an isolated slab with 6 metal-atom layers built from bulk ferroelectric Pca21 HfO2 in the (100) orientation (1 by 2 cell, nothing adsorbed on either side, c is the polar direction) was studied in r2SCAN+rVV10 (remark: not checked against measurements; the k-mesh can miss a band edge), where its ionisation energy (mean of both faces) equals 7.66 eV, its mean electron affinity of the two faces equals 3.38 eV and its calculated electronic band gap (counting any surface states) equals 4.29 eV.
an isolated slab with 8 metal-atom layers built from bulk ferroelectric Pca21 Hf0.5Zr0.5O2 in the (101) orientation (polar axis along c, alternating Hf/Zr layers, 1 OH⁻ added to the positive face and 1 H⁺ to the negative face per 1×2 cell (74 Å²)) was studied in one-shot HSE06 on r2SCAN+rVV10 orbitals and geometries (remark: this method missed its lab check; sensitive to the arrangement of H; the k-mesh can miss a band edge), where its ionisation energy I from bulk E_v at the surface with positive bound charge equals 6.93 eV and its E_vac − E_VBM(bulk) at the negative polar surface equals 7.62 eV.
a freestanding (-101)-oriented monoclinic ZrO2 (P21/c) thin film with a thickness of 5 cation layers (clean slab) was studied in HSE06 on r2SCAN+rVV10 geometries (remark: this method missed its lab check; the k-mesh can miss a band edge), where its ionization energy (IE) from the bulk VBM to the mean vacuum level of the two faces equals 7.59 eV.